First-principles data

r²SCAN predicts that tetragonal TiPd₁₂In₃ (P4/mmm) has a partial DOS of Ti 3d states at EF per eV and Ti atom of 0.65, a partial DOS of Pd 4d states at EF per eV and Pd atom of 0.57, a partial DOS of In 5s states at EF per eV and In atom of 0.16 and a partial DOS of In 5p states at EF per eV and In atom of 0.14. r²SCAN predicts that CaCr2Al20 (Fd-3m) has a density of states at the Fermi level of 0.34 per eV per atom.